Computed values

Ni₅Lu (No. 191), +1.12% shear deformation between [0001] and [112̄0] | SevenNet-l3i5 (machine-learned potential) | energy relative to the unstrained cell: 0.333 meV/atom | shear stress: 0.720 GPa
Fe2Co3Ni (Cm), +2.25% biaxial strain in the (100) plane, other dimensions held | GGA-PBE (remark: doubtful) | energy relative to the unstrained cell: 14.72 meV/atom
spinel CdIn2Se4 (Fd-3m), +2.4% uniaxial strain along [111] | GGA-PBE | energy relative to the unstrained cell: 3.213 meV/atom | uniaxial stress, positive in tension: 1.638 GPa
NiPtW (No. 44), +3.6% shear deformation between [001] and [100] | SevenNet-0 (machine-learned potential) | energy relative to the unstrained cell: 1.285 meV/atom | shear stress: 0.850 GPa
ordered Ge₀.₃₇₅Si₀.₆₂₅ (No. 38), (100) in-plane biaxial strain of +2%, no out-of-plane cell relaxation | SevenNet-0 (machine-learned potential) | energy relative to the unstrained cell: 8.928 meV/atom | mean in-plane stress, positive in tension: 3.172 GPa
NaIO₂F₂ (No. 63), (010) in-plane biaxial strain of +2.4%, no out-of-plane cell relaxation | PET-MAD-S 1.6 (machine-learned potential) | energy relative to the unstrained cell: 4.740 meV/atom | mean in-plane stress, positive in tension: 1.882 GPa
K₂GeF₆ (No. 164), uniaxial strain ε = +1% along [0001] | r²SCAN | energy relative to the unstrained cell: 0.007 meV/atom | uniaxial stress, positive in tension: 0.497 GPa
HfSSe (No. 156), uniaxial strain ε = -4.5% along [0001] | PBE+D3(BJ) | energy relative to the unstrained cell: 8.232 meV/atom | uniaxial stress, positive in tension: -2.721 GPa
TiZr₂Ba₃O₉ (No. 123), uniaxial strain ε = -0.5% along [110] | MACE-MPA-0 (machine-learned potential) | energy relative to the unstrained cell: 0.259 meV/atom | uniaxial stress, positive in tension: -1.129 GPa
ordered Ge₀.₂₅Si₀.₇₅O₂ (No. 5), -0.8% (001) biaxial strain | rigid-ion Morse (force field) | energy relative to the unstrained cell: 0.250 meV/atom | mean in-plane stress, positive in tension: -0.360 GPa
AlGaSc₂O₆ (No. 187), uniaxial strain ε = -0.8% along [0001] | SevenNet-l3i5 (machine-learned potential) | energy relative to the unstrained cell: 0.397 meV/atom | uniaxial stress, positive in tension: -1.438 GPa
TiAg₂BaSe₄ (No. 23), (001) in-plane biaxial strain of +2%, no out-of-plane cell relaxation | GGA-PBEsol | energy relative to the unstrained cell: 5.262 meV/atom | mean in-plane stress, positive in tension: 1.625 GPa
GeSi₅ (No. 8), +1.2% (001) biaxial strain | Tersoff (force field) | energy relative to the unstrained cell: 3.018 meV/atom | mean in-plane stress, positive in tension: 1.780 GPa
SrRuO3 (I4/mcm), +2.4% uniaxial strain along [100], other dimensions held | SevenNet-0 (machine-learned potential) | energy relative to the unstrained cell: 4.400 meV/atom | uniaxial stress, positive in tension: 4.605 GPa
MoWS₂Se₂ (No. 187), +1.5% (0001) biaxial strain | PET-OMat-S+D3(BJ) (machine-learned potential) | energy relative to the unstrained cell: 6.271 meV/atom | mean in-plane stress, positive in tension: 3.537 GPa
BiSb₃Te₆ (No. 160), +0.5% (0001) biaxial strain | SevenNet-0+D3(BJ) (machine-learned potential) | energy relative to the unstrained cell: 0.232 meV/atom | mean in-plane stress, positive in tension: 0.225 GPa
MgSiO₃ (No. 12), uniaxial [010] strain of +2.25%, laterally clamped | rigid-ion Morse (force field) | energy relative to the unstrained cell: 5.367 meV/atom | uniaxial stress, positive in tension: 7.353 GPa
SbAsN2, sheet, +0.75% biaxial strain in its plane | GGA-PBE | energy relative to the unstrained cell: 0.808 meV/atom | mean in-plane stress, positive in tension: 0.593 N/m
VIrSr₂O₆ (No. 87), +3% (110) biaxial strain | GGA-PBE | energy relative to the unstrained cell: 18.38 meV/atom | mean in-plane stress, positive in tension: 8.078 GPa
ZrWS2 (Pmm2), -2% uniaxial strain along [010] | GGA-PBE (remark: doubtful) | energy relative to the unstrained cell: 5.119 meV/atom
ordered In₀.₅Ga₀.₅Se (No. 23), (001) in-plane biaxial strain of +1.5%, no out-of-plane cell relaxation | PET-OMAD-S (machine-learned potential) | energy relative to the unstrained cell: 2.695 meV/atom | mean in-plane stress, positive in tension: 1.135 GPa
Mg2Cu (Fddd), -2% uniaxial strain along [010] | PET-OMat-S (machine-learned potential) | energy relative to the unstrained cell: 1.842 meV/atom | uniaxial stress, positive in tension: -1.655 GPa
rutile-type ZrO₂ (No. 136), (001) in-plane biaxial strain of +3.6%, no out-of-plane cell relaxation | PET-MAD-S 1.6 (machine-learned potential) | energy relative to the unstrained cell: 39.82 meV/atom | mean in-plane stress, positive in tension: 12.62 GPa
Sn₃TiSe₈ (No. 164), uniaxial [11̄00] strain of +2%, laterally clamped | PBE+D3(BJ) | energy relative to the unstrained cell: 3.066 meV/atom | uniaxial stress, positive in tension: 2.044 GPa